Simulation summary

crystal & symmetry & functional & result \\
\hline
Zr3TaAl2C2 & P3m1 & r²SCAN & shear modulus 105 GPa; Young's modulus 255 GPa; Poisson ratio 0.21; density 6.71 g/cm³; hydrostatic bulk modulus 147 GPa; universal anisotropy index 0.09 \\
tetragonal Al2 Sb1 Se4 & No. 126 & r2SCAN+rVV10 & mean Bader basin volume (Al) 6.1 Å³; mean Bader basin volume (Sb) 28.0 Å³; mean Bader basin volume (Se) 35.5 Å³ \\
monoclinic Ag3 Mg1 Sr2 & No. 8 & r²SCAN & bulk modulus 39 GPa \\
monoclinic As2 O8 Si1 Sr1 & No. 12 & r²SCAN & electrons per atom (filled shells, Si 3p) 0.9; band centre from the valence band top (filled shells, Si 3p) -6.30 eV; electrons per atom (filled shells, As 4s) 0.5; band centre from the valence band top (filled shells, As 4s) -9.05 eV; electrons per atom (filled shells, As 4p) 1.2; band centre from the valence band top (filled shells, As 4p) -5.08 eV \\
hexagonal As1 C2 S1 V4 & No. 187 & r²SCAN & resistivity times mean free path along worst axis 15.3 ×10⁻¹⁶ Ω m² \\
cubic Mg3 Sb1 & No. 221 & r²SCAN & mean Bader charge (Mg) 0.97 e; mean Bader charge (Sb) -2.91 e \\
cubic Ag1 Pt1 Zn2 & No. 225 & r²SCAN & volume 14.7 Å³ per atom \\
La2PdPt3As4 & P-4m2 & r²SCAN & resistivity times mean free path along worst axis 52.9 ×10⁻¹⁶ Ω m² \\
trigonal Ca1 Cl6 Na1 Tl1 & No. 163 & r2SCAN+rVV10 & electron density of states mass 1.3 m_e; effective density of conduction states at 300 K 3.6e+19 per cm³; distance to the next conduction band 0.09 eV; hole mass 5.3 m_e; hole density of states mass 9.7 m_e; effective density of valence states at 300 K 7.6e+20 per cm³ \\
Tutton salt Tl2Zn(SeO4)2·6H2O & - & r²SCAN & electrons per atom (filled shells, Tl 6s) 2.0; band centre from the valence band top (filled shells, Tl 6s) -2.23 eV; electrons per atom (filled shells, Tl 6p) 0.4; band centre from the valence band top (filled shells, Tl 6p) -2.35 eV; electrons per atom (filled shells, Zn 3d) 10; band centre from the valence band top (filled shells, Zn 3d) -3.49 eV \\
Ba4RhCu & P2/m & r2SCAN+rVV10 & bulk modulus 12 GPa \\
monoclinic Ce4 O11 U2 & No. 5 & r2SCAN+U & sizes of spin moments (with spin-orbit coupling, Ce) 0.53 μB; sizes of spin moments (with spin-orbit coupling, U) 1.49 μB; net spin moment (with spin-orbit coupling) 5.75 μB per formula unit \\
BaSrSb2 & P-62m & r2SCAN+rVV10 & electron effective mass 0.25 electron masses \\
cubic Cr1 Mo1 V1 W1 & No. 216 & r²SCAN & sizes of spin moments (with spin-orbit coupling, V) 0.85 μB; sizes of spin moments (with spin-orbit coupling, W) 0.29 μB; sizes of spin moments (with spin-orbit coupling, Mo) 0.30 μB; sizes of spin moments (with spin-orbit coupling, Cr) 1.35 μB; net spin moment (with spin-orbit coupling) 0.43 μB per formula unit \\
TiTa2Rh & P4mm & r²SCAN & absorption of a small sphere in water (400 to 700 nm) 14 μm²/μm³; absorption of a small sphere in water (700 to 1350 nm) 3.6 μm²/μm³ \\
rhombohedral Fe1 Li1 Nd2 O6 & No. 148 & r2SCAN+U & formation energy -2.70 eV per atom \\
monoclinic Au2 La1 Sn2 & No. 11 & r²SCAN & electrons per atom (filled shells, Sn 5s) 1.5; band centre from the Fermi level (filled shells, Sn 5s) -7.62 eV; electrons per atom (filled shells, Sn 5p) 2.9; band centre from the Fermi level (filled shells, Sn 5p) -3.26 eV \\
orthorhombic Ru4 Ti1 V3 & No. 47 & r²SCAN & formation energy -0.43 eV per atom \\
hexagonal Cu1 Se2 & No. 194 & r²SCAN & reflectance (450 nm) 26 %; reflectance (550 nm) 54 %; reflectance (633 nm) 53 %; reflectance (650 nm) 52 % \\
orthorhombic Ca2 N4 Sr1 W1 & No. 61 & HSE & calculated band gap 3.71 eV \\
orthorhombic Ba1 Po1 S3 & No. 62 & r2SCAN+rVV10 & mean Bader basin volume (Ba) 28.0 Å³; mean Bader basin volume (Po) 22.2 Å³; mean Bader basin volume (S) 30.6 Å³ \\
hexagonal Cs1 S1 Se1 Y1 & No. 186 & r2SCAN+rVV10 shifted to the HSE06 gap & refractive index at 589 nm (across c) 2.36; refractive index at 589 nm (along c) 2.29 \\
cubic B3 Ca5 N6 & No. 229 & r²SCAN & quadrupole coupling size (N) 0.939 MHz; highest NQR line (N) 0.704 MHz \\
tetragonal Cs1 K3 S2 & No. 115 & HSE & calculated band gap 2.94 eV \\